* O2 bound to hydroxylated bixbyite-phase Y2O3(111), areal density of bridging OH 3.1/nm², coverage 0.52 per nm², intact: r²SCAN+rVV10 (remark: the gap nearly closes, so it's sensitive to the cell and method) shortest O-Y bond length between adsorbate and surface 2.83 angstrom, maximum change in O–O bond length upon adsorption 0.011 angstrom